At the DFT-LDA level, V2TiNbO8 (No. 44) shows a magnetic moment of 0.24 μ_B/atom.
At the SevenNet-l3i5 (machine-learned potential) level, Ba2CsPBr2 (No. 187) shows an isotropic shear modulus μ (Hill approximation) of 10.14 GPa, a Young's modulus (Voigt–Reuss–Hill average) of 26.26 GPa, an elastic constant C11 of 30.23 GPa, an elastic constant C12 of 13.04 GPa, an elastic constant C13 of 14.14 GPa and an elastic constant C33 of 55.70 GPa.
According to RPBE, AlInScN3 (No. 8) has an effective mass of electrons of 0.32 m_0.
At the PET-OMAD-S (machine-learned potential) level, InB2AlN4 (No. 156) shows a compression modulus of 219 GPa.
According to GGA-PBEsol, Cu2AsBr (P3m1) (-3% uniaxial strain along [11-20]) has a volume of 19.7 A^3/atom.
According to GGA-PBE, L12 PdFe3 (Pm-3m) (spins ferromagnetic) has a ΔH_f of 0.07 eV/atom.
According to GGA-PBEsol, Ni5PtFe2 (No. 25) (uniaxial strain ∥ [001]: +3%) has a magnetic moment of 1.16 μ_B/atom.
According to GGA-PBE, Sn6Mn3Fe3Sc (No. 183) (under biaxial strain of -0.75% in the (0001) plane) has a relative change in the (0001) interplanar spacing of 0.317 %.
According to PBE0@PBE, Ge4SSe2Te (No. 6) (under biaxial strain of +1% in the (001) plane) has a calculated minimum direct band gap of 1.824 eV.
At the GGA-PBE level, LiRuZn2 (Fm-3m) shows an elastic constant C44 of 74.63 GPa and a Hill-averaged Poisson ratio of 0.342.
At the GGA-PBE level, ordered Ge0.5Si0.5O2 (No. 5) (under biaxial strain of +3% in the (001) plane) shows a strain energy per atom of 5.858 meV atom⁻¹ and a half-trace of the in-plane stress tensor (compression negative) of 2.016 GPa.
According to DFT-LDA, PbGeO2 (No. 129) has a ΔH_f of -1.27 eV/atom.
At the MACE-MPA-0 (machine-learned potential) level, InYN2 (No. 166) (same cell size and shape as ScInN2) shows a min. optical phonon freq. at Γ (imag. as negative) of 125.7 cm^-1.
At the MACE-MPA-0 (machine-learned potential) level, Nb2SrCaO6 (No. 123) shows an elastic constant C44 of 41.51 GPa, a Hill-averaged Poisson ratio of 0.333, a longitudinal sound velocity v_l (polycrystalline) of 7.318 km s⁻¹, a shear sound speed (polycrystalline) of 3.662 km s⁻¹ and a Debye temperature from elastic constants of 515.4 K.
At the GGA-PBE level, AlIn2YO6 (No. 146) (uniaxial strain ∥ [0001]: +0.8%) shows a strain energy per atom of 0.435 meV atom⁻¹ and a σ (uniaxial, tension positive) of 1.385 GPa.
At the rev-vdW-DF2 level, CdSn2GeO4 (Cm) shows a ρ of 5.722 g/cm^3, a mean nearest-neighbour (NN) spacing of 2.103 Å, a lattice parameter a of 5.534 Å, a unit-cell parameter b of 5.497 Å, a c lattice constant of 9.591 Å and an interaxial angle β in the conventional cell of 104.6 deg.